First-principles data

Calculations on RuO4 adsorbed on a full inhibitor layer of butylphosphonic acid (bound by BuPO3H2 + OH* → PC4H10O3* + H2O; 0.7 per nm²) on methylated amorphous SiO<sub>2</sub> as a model for SiOCH, with 2.8 Si–CH<sub>3</sub> nm⁻² and 1.4 OH nm⁻² (1.45 nm² of surface per supercell) with optB88-vdW//r2SCAN+rVV10 (remark: not checked against measurements; one patch of a glass that a learned potential made; the slab may have a lower form) yield an energy change on adsorption of the intact molecule (negative if bound) of -0.48 eV. Calculations on butyltrihydroxysilane adsorbed on bare Ru(0001) (1.01 nm² cell) with r2SCAN+rVV10 yield an energy change on adsorption of the intact molecule (negative if bound) of -1.70 eV. Calculations on H2 adsorbed on β-Si3N4(0001) with 6.0 OH and 6.0 NH per nm², carrying the product of O-H* + MoO2Br2 → O-MoO2Br* + HBr (1.50 nm² of surface per supercell) with rev-vdW-DF2//r2SCAN+rVV10 (remark: not checked against measurements; the reference surface relaxed to a lower form; the slab has a lower form) yield an energy change on adsorption of the intact molecule (negative if bound) of -0.06 eV. With optB88-vdW//r2SCAN+rVV10, we obtain for tetrakis(dimethylamido)molybdenum adsorbed on clean W(110) (1.13 nm² of surface per supercell) (remark: not checked against measurements; a lower, reacted state exists; the adsorbed molecule has a nearly broken bond) an energy change on adsorption of the intact molecule (negative if bound) of -4.21 eV.